DFT results

According to HSE06-D3(BJ)//r2SCAN+rVV10, the reaction O-BH2* + NH3 → O-BH(NH2)* + H2 (co-reactant's ligand exchange; following O-H* + BH3 → O-BH2* + H2; the grafted B is bonded to one O of the surface) on SiO₂(101) (α-cristobalite, 4.9 single silanols/nm²) (1.63 nm² cell) (remark: not checked against measurements) has an adsorption energy before reaction (negative if bound) of -1.39 eV, a reaction energy (from the separated reactants to the separated products) of -1.30 eV, a reaction energy (from the separated reactants to the adsorbed products, before desorption) of -1.35 eV and a desorption energy of the gaseous product of 0.05 eV.